Bi<sub>3</sub>La<sub>8</sub>SiTe<sub>4</sub> in R-3m | r2SCAN+rVV10 | occupation n_5d per La atom 2.0 | occupation n_4f per La atom 0.2 | mean energy of the filled lanthanum 4f states measured from the Fermi level -1.91 eV | occupation n_3p per Si atom 3.1 | mean energy of the filled silicon 3p states measured from the Fermi level -1.46 eV | occupation n_6s per Bi atom 1.5
CaCo<sub>4</sub>Zn<sub>8</sub> in I4/mmm | r²SCAN | occupation n_3d per Co atom 8.0 | mean energy of the filled cobalt 3d states measured from the Fermi level -2.18 eV | occupation n_3d per Zn atom 10 | mean energy of the filled zinc 3d states measured from the Fermi level -7.51 eV
AgCu<sub>2</sub>Mg<sub>8</sub> in C2/m | r²SCAN | g(E<sub>F</sub>) 0.29 per eV per atom
Al<sub>3</sub>Ga<sub>6</sub>Zn<sub>2</sub> in R-3m | r²SCAN | g(E<sub>F</sub>) 0.32 per eV per atom